Computed values

formula & case & functional & remark & result \\
\hline
bare Ir(111) & ordered monolayer of the thiol C6H5F9S (R-SH → RS* + ½ H2, R = 1H,1H,2H,2H-perfluorohexyl), 2.62 molecules per nm², 1 per cell & optB88-vdW on rev-vdW-DF2 geometries & this kind of calculation missed its lab check; such changes were mostly too negative; noisy by about 0.05 eV & work function change upon coating -0.49 eV \\
AlN & carbon-hydrogen pair (C_N–H_i), charge +1, Cs symmetry, local vibrational mode: the highest of 2, mainly a stretch of C-H & r²SCAN & - & anharmonic fundamental wavenumber without mode coupling 2834 cm⁻¹; anharmonic v = 0 → 2 transition wavenumber 5527 cm⁻¹; anharmonic fundamental ν01 after H → D isotopic substitution 2110 cm⁻¹; anharmonic H/D frequency ratio 1.343; (ν_anh − ν_harm)/ν_harm -4.7 % \\
amorphous In-Ga-Zn-O (In:Ga:Zn = 2:3:1) & Ga atom (bonded to 4 O; 2.99 Å from the defect) at an O vacancy holding one H (charge -1; as H on metal; the missing O was bonded to 3 In; nearest metals In at 1.8 Å, In at 2.3 Å, In at 2.5 Å, Zn at 2.9 Å and Ga at 3.0 Å) & HSE06 on r2SCAN geometries & such values missed their lab check; a learned potential made the glass; metals trap two of the electrons, and in HSE06 such forms are almost never as stable as charge +1 & C_Q (e²qQ/h) of ⁷¹Ga 18.4 MHz \\
hafnon (HfSiO4) & phosphorus-yttrium pair (P_Si–Y_Hf), charge 0 & r²SCAN & - & average net Bader charge of 2 oxygen atoms at a distance of 1.3 Å from the defect centre -1.50 e; average net Bader charge of 2 oxygen atoms at a distance of 2.4 Å from the defect centre -1.51 e; average net Bader charge of 2 oxygen atoms at a distance of 2.8 Å from the defect centre -1.48 e; average net Bader charge of 2 oxygen atoms at a distance of 2.9 Å from the defect centre -1.50 e; average net Bader charge of 2 oxygen atoms at a distance of 3.7 Å from the defect centre -1.50 e; Bader charge on a single Si atom at 4.5 Å from the defect centre 3.19 e \\
diffusion of F along the Cu(111)–Ru(0001) coincidence boundary & matched at 13:12 surface cells, rotated by 16.1°, Ru strained by -2.7% and -2.7% & RPBE & the same calculation in r2SCAN missed its lab check; an idealized interface & Em of the substitutional F–Cu vacancy pair along [-101] 1.09 eV; Em of the substitutional F–Cu vacancy pair along [1-21] 1.09 eV; F interstitial migration barrier along [-101] 0.42 eV; F interstitial migration barrier along [1-21] 0.42 eV \\
hydroxyl-covered anatase TiO2(001) with a terminal OH density of 4.7 × 10¹⁴ cm⁻² & surface O atom (bonded to Ti, and to Ti of the adsorbate; level with the adsorbate-free surface's top heavy atom; one of 2 alike) beside the adsorbed product of the step (O)2TiCl2* + H2O → (O)2TiCl(OH)* + HCl (earlier: TiCl4 binds at O-H and loses Cl as HCl, then the grafted group loses Cl as HCl to another O-H), coverage 0.78 per nm² & PBEsol ΔSCF on r2SCAN+rVV10 geometries & its lab check passed, but had no case like this; the real surface's full reconstruction is left out; the product may have lower forms & O 1s core-level binding energy (CLBE, from the surface's pre-adsorption vacuum level, aligned to one measured peak) 536.01 eV; O 1s chemical shift referenced to the substrate's own O 1s line 0.32 eV \\
the gas-phase ligand exchange Ti(CH3)2I2 + Al(CH3)3 → Ti(CH3)3I + Al(CH3)2I & - & transition-state theory with Eckart tunneling on PW6B95-D3(BJ)//ωB97X-D3(BJ) & not checked against measurements; a lower saddle may exist; part of the path wasn't followed, so the barrier may be higher & log₁₀[k∞(100 °C)/(cm³ molec⁻¹ s⁻¹)] -18.2; log₁₀[k∞(200 °C)/(cm³ molec⁻¹ s⁻¹)] -17.6; log₁₀[k∞(300 °C)/(cm³ molec⁻¹ s⁻¹)] -17.2; log₁₀[k∞(400 °C)/(cm³ molec⁻¹ s⁻¹)] -16.9 \\
vacant O site near the boundary between non-crystalline La2O3 and non-crystalline HfO2 & 5.4 Å into the amorphous HfO2 from interface 1, total charge +1, reaction: H in the O vacancy → the vacancy + H on a nearby anion & HSE & one path at one site in one model; a higher saddle may be missing; not checked against measurements & activation energy of the forward reaction 3.36 eV; energy of the transition state relative to the final state 0.70 eV \\
amorphous Ga-Zn-O with Ga:Zn = 5:1 & O atom (bonded to 2 Ga and 1 Zn; to 3 Ga and 1 Zn without the defect; 3.97 Å from the defect) at an O vacancy (charge 0; the missing O was bonded to 3 Ga; nearest metals Ga at 1.5 Å, Ga at 1.7 Å, Ga at 2.4 Å, Ga at 3.1 Å and Ga at 3.4 Å) & HSE06 on r2SCAN geometries & such values missed their lab check; a learned potential made the glass & ¹⁷O quadrupole coupling constant (C_Q) 2.15 MHz \\
a single O adatom on Rh(111) & - & transition-state theory on RPBE with PBEsol's prefactor & the same calculation in r2SCAN+rVV10 missed its lab check on barriers & site-to-site jump frequency per path along the easiest direction at 25 °C 370000 s⁻¹; site-to-site jump frequency per path along the easiest direction at 100 °C 1.1e+07 s⁻¹; site-to-site jump frequency per path along the easiest direction at 250 °C 5.4e+08 s⁻¹; site-to-site jump frequency per path along the easiest direction at 400 °C 4.7e+09 s⁻¹ \\
β-Si3N4(0001) (NH2: 6.0 nm⁻², NH: 6.0 nm⁻²) & band of the Si-N stretch of NH2 bonded to Si (mixed with the motion of the slab's own bonds; rock of NH2 bonded to Si; 8 modes per cell) at the reacting site after the step N-H* + MoCl5 → N-MoCl4* + HCl, 1.5 nm² cell & GGA-PBEsol & such values missed their lab check in r2SCAN+rVV10; other bonds also changed, which the equation doesn't show; the product may have lower forms & harmonic band position averaged over modes with intensities as weights 864 cm⁻¹ \\
dissociation of adsorbed CH3CH2I into adsorbed CH3CHI and H on C6H6-precovered Mo(110) (1.7 C6H6 per nm²) & 1.75 nm² cell & harmonic transition-state theory on optB88-vdW//rev-vdW-DF2 & the same calculation in rev-vdW-DF2 missed its lab check on clean surfaces' barriers; only an estimate, as no saddle converged; may be too fast, as any rise to the separated fragments isn't counted; a reactant or product has no intact minimum; further bonds break past the saddle & log10 kf(200 °C) in s⁻¹ 9.5; log10 kf(300 °C) in s⁻¹ 9.8; log10 kf(400 °C) in s⁻¹ 10.0 \\